Formula, Symmetry, System, observed, Theory, Remark, Result
HfNb3N4, "R-3m, rhombohedral", pressurized to 4 GPa, -, vdW-DF-cx, -, DOS within ~0.2 eV of E_F 0.389 states/eV per atom
ThPt5, "P6/mmm, hexagonal", same cell size and shape as ThCo5, -, DFT (PBEsol), doubtful, DOS within ~0.2 eV of E_F 0.494 states/eV per atom
MnVAsP, P3m1, at 6 GPa, -, optB86b-vdW, -, DOS within ~0.2 eV of E_F 0.711 states/eV per atom; ⟨v_F⟩ 2.270 10⁵ m/s; DOS spin polarization near E_F 10.12 %; highest spin moment of any atom 1.597 μB
body-centered cubic W, -, -, "shear modulus = 152 GPa (bcc), Young's modulus = 415 GPa (293 K), C11 = 522.4 GPa (bcc, 298 K), C12 = 205 GPa (bcc)", LAK, -, DOS within ~0.2 eV of E_F 0.348 states/eV per atom; ⟨v_F⟩ 8.757 10⁵ m/s; Voigt–Reuss–Hill shear modulus 150.9 GPa; VRH Young's modulus 388.8 GPa; second-order elastic constant C11 534.5 GPa; second-order elastic constant C12 191.8 GPa
MgPtAs2, R3m, -, -, DFT (PBE), -, DOS within ~0.2 eV of E_F 0.589 states/eV per atom; ⟨v_F⟩ 4.540 10⁵ m/s
La2Au4AgIn, "R-3m, rhombohedral", -, -, DFT (PBE), -, DOS within ~0.2 eV of E_F 0.521 states/eV per atom
ZrN, Fm-3m, on the lattice of TiN, -, DFT (LDA), -, DOS within ~0.2 eV of E_F 0.255 states/eV per atom; ⟨v_F⟩ 12.33 10⁵ m/s
Mn2Fe2PtNi5, "P4mm, tetragonal", uniaxial strain ε = -0.5% along [001], -, RPBE, -, DOS within ~0.2 eV of E_F 0.985 states/eV per atom; DOS spin polarization near E_F -48.13 %; highest spin moment of any atom 3.468 μB